With HSE06, we obtain for a Sb-on-Te substitution (site 1 of 4) in HgCd6Se3Te4 (No. 44) (sublattice concentration 1/8) (remark: doubtful: it includes the strain energy of another functional's geometry) a substitution energy E_sub of 1.97 eV.
Calculations on a Zr-on-Ta substitution in TaAu3Se4 (No. 215) (sublattice concentration 1/4) with r2SCAN yield a substitution energy E_sub of -1.08 eV.
Calculations on B substituting for Al (site 3 of 3) in Ga5Al3N6P2 (Cm) (1 in 6) with PBEsol yield a substitution energy E_sub of 2.22 eV.
With LDA, we obtain for an I-on-Se substitution in a sheet of Bi2S2Se (sublattice concentration 1/7) (remark: doubtful: it includes the strain energy of another functional's geometry) a substitution energy E_sub of 0.39 eV.
With SevenNet-0 (machine-learned potential), we obtain for N substituting for S in Li4SSe (P4/mmm) (1 in 4) a substitution energy E_sub of 3.63 eV.
With PET-OMat-S (machine-learned potential), we obtain for a Ti-on-Mn substitution (next to 8 Al and 4 Mn) in Al8Mn5 (No. 160) (sublattice concentration 1/10) a substitution energy E_sub of -0.20 eV.
Calculations on a P-on-B substitution in AlRh5Sc2B2 (No. 127) (sublattice concentration 1/8) with PET-OMat-S (machine-learned potential) yield a substitution energy E_sub of -0.01 eV.
Calculations on a Sb-on-S substitution (site 3 of 3) in PtTiS3Se (No. 156) (sublattice concentration 1/12) with SG4 (remark: doubtful: it includes the strain energy of another functional's geometry) yield a substitution energy E_sub of 1.63 eV.
With HSE06, we obtain for Zn substituting for Ag (site 2 of 5) in SrLaAg10 (Pmmm) (1 in 20) a substitution energy E_sub of -0.14 eV.
Calculations on a Ge-on-Sb substitution in ordered TiP0.5Sb0.5 (No. 194) (sublattice concentration 1/8) with r2SCAN yield a substitution energy E_sub of 0.48 eV.
With r2SCAN, we obtain for Se substituting for S in Cs3KS2 (P-4m2) (1 in 8) a substitution energy E_sub of -0.09 eV.
With PBEsol, we obtain for Au substituting for Zn in ZnIn2SnAs4 (I-42m) (1 in 4) a substitution energy E_sub of 0.96 eV.
Calculations on N substituting for C in HfZrCS (P-6m2) (1 in 8) with SOGGA (remark: doubtful: it includes the strain energy of another functional's geometry) yield a substitution energy E_sub of -1.45 eV.
With HSE06, we obtain for an I-on-Br substitution (site 1 of 2) in InSr2KBr6 (No. 146) (sublattice concentration 1/18) a substitution energy E_sub of 0.56 eV.
With PET-OMat-S (machine-learned potential), we obtain for Ta substituting for Nb (15-fold site) in Nb4Cu3 (Cmmm) (1 in 16) a substitution energy E_sub of -0.05 eV.
With LDA, we obtain for a Ti-on-vanadium substitution (next to 1 Al, 7 Cr and 6 V) in AlCr5V6 (No. 12) (sublattice concentration 1/12) (remark: doubtful: it includes the strain energy of another functional's geometry) a substitution energy E_sub of 0.25 eV.